{"compound": "In(CH3N5)(OH)(H2O)4²⁺ (aq)", "system": "octahedral, singlet, ligand bound by 1 ring N, protonated at ring N; ligand, in any protonation state: 5-aminotetrazolate", "method": "B3LYP-D4/C-PCM with 12 explicit outer waters", "mean bond length from In to the ligand's ring N [Å]": 2.264, "mean bond length from In to hydroxide [Å]": 2.106, "mean bond length from In to water [Å]": 2.231, "number of hydrogen bonds donated to the outer waters": 10, "number of hydrogen bonds accepted from the outer waters": 3}